Calculated properties

At the PET-OMAD-S+D3(BJ) (machine-learned potential) level, rhombohedral N2SiZn (R-3m) shows a minimum optical phonon frequency ω_min at the Γ point (imaginary modes negative) of 105.5 cm-1.

According to r²SCAN, orthorhombic ordered BeCdS0.5Te1.5 (Pmm2) (constrained to the Be2Hg2STe3 lattice) has a minimum optical phonon frequency ω_min at the Γ point (imaginary modes negative) of 28.62 cm-1.

At the rev-vdW-DF2 level, orthorhombic ClGeH3 (Cmc21) (P = 3 GPa) shows a minimum optical phonon frequency ω_min at the Γ point (imaginary modes negative) of 61.07 cm-1.

At the r²SCAN level, monoclinic AsGa3InN3 (Cm) ((010) in-plane biaxial strain of +3%) shows a minimum optical phonon frequency ω_min at the Γ point (imaginary modes negative) of 78.87 cm-1.

According to PBEsol, orthorhombic MgTe2 (magnesium telluride) (Pnnm) has a minimum optical phonon frequency ω_min at the Γ point (imaginary modes negative) of 26.93 cm-1.

According to r²SCAN, rhombohedral Al2As3In3N2 (R3m) has a minimum optical phonon frequency ω_min at the Γ point (imaginary modes negative) of 33.12 cm-1.

At the r2SCAN+D4 level, orthorhombic Ra3BaO4 (radium barium oxide) (Cmmm) (constrained to the Ra3SrO4 lattice) shows a minimum optical phonon frequency ω_min at the Γ point (imaginary modes negative) of 39.74 cm-1, a mean clamped-ion dielectric constant of 3.963 and a n∞ (orientational average) of 1.991.

At the BEEF-vdW level, NiPtAg2O4 (P2/m) (-3% uniaxial strain along [010]) shows a minimum optical phonon frequency ω_min at the Γ point (imaginary modes negative) of 18.29 cm-1.

According to r²SCAN, orthorhombic BHf3N2 (Immm) has a minimum optical phonon frequency ω_min at the Γ point (imaginary modes negative) of 122.1 cm-1.

According to MACE-MPA-0 (machine-learned potential), trigonal C3SiTiV (P3m1) has a minimum optical phonon frequency ω_min at the Γ point (imaginary modes negative) of 77.14 cm-1.

At the r2SCAN+D3(BJ) level, tetragonal Ba2BrGaO3 (P4/nmm) (constrained to the Ba2InO3Br lattice) shows a minimum optical phonon frequency ω_min at the Γ point (imaginary modes negative) of -174.4 cm-1, a mean clamped-ion dielectric constant of 4.149, a n∞ (orientational average) of 2.037 and a signed birefringence (nε − nω) of -0.092.

According to r²SCAN, trigonal Mg5ZnO6 (magnesium zinc oxide) (P-3m1) has a minimum optical phonon frequency ω_min at the Γ point (imaginary modes negative) of 101.6 cm-1, an isotropic average of the lattice thermal conductivity tensor at room temperature of 15.39 W/(m K), a κph(300 K) perpendicular to the c axis of 18.57 W/(m K), a lattice thermal conductivity in the c direction at room temperature of 9.049 W/(m K) and a directionally averaged lattice thermal conductivity at room temperature without isotope scattering of 16.30 W/(m K).